Computed values

CdPbO2, sheet, +2% biaxial strain in its plane by PBE+D3 -> calculated Eg 1.6 eV
Si₇C₃ [R3m, rhombohedral], under biaxial strain of -0.75% in the (0001) plane by GFN1-xTB (tight binding) -> calculated Eg 0.0 eV
rocksalt lead telluride by optB88-vdW -> calculated Eg 0.9 eV; vs lab value: band gap = 0.31 eV (cubic, 298 K)
Ti₄Mo₄C₅ [Cm, monoclinic], (010)-plane biaxial strain: +2%, cell clamped out of plane by PBE -> calculated Eg 0.0 eV